With r2SCAN, we obtain for Fe_{i} in β-gallia (C2/m) (charge +3, 5 unpaired electrons) a distance from Fe to O (the 5th to 6th nearest O) of 2.30 Å and a stretching force constant between Fe and O (the 5th to 6th nearest O) of -0.6 eV/Å².